We ran HSE06 on Ti4RuPd (P4/mmm) (-3% biaxial strain in the (001) plane) and found that its calculated band gap is 0.0 eV.

When rhombohedral GaIn3Se2S2 (R3m, rhombohedral) (at a pressure of 6 GPa) is calculated with r2SCAN+D3(BJ), the calculated band gap is 1.3 eV.

When trigonal Ru2PbO6 (P-31m, trigonal) is calculated with HSE06, the calculated band gap is 0.0 eV.

We ran MN12-SX on triclinic Bi3AgS6 (P-1, triclinic) (under uniaxial strain of -0.8% in the [010] direction) and found that its calculated band gap is 0.0 eV.

When orthorhombic AlCd2 (Cmmm, orthorhombic) (constrained to the Zn2Al lattice) is calculated with HSE06, the calculated band gap is 0.0 eV.

When rhombohedral Hg3MgS2Se2 (R-3m, rhombohedral) is calculated with HSE06, the calculated band gap is 0.0 eV.

We ran HSE06+D3(BJ) on triclinic WSCl4 (P-1, triclinic) (at a pressure of 1 GPa) and found that its calculated band gap is 2.7 eV.

We ran HSE06 on trigonal SnPb2SSe2 (P-3m1, trigonal) and found that its calculated band gap is 0.4 eV.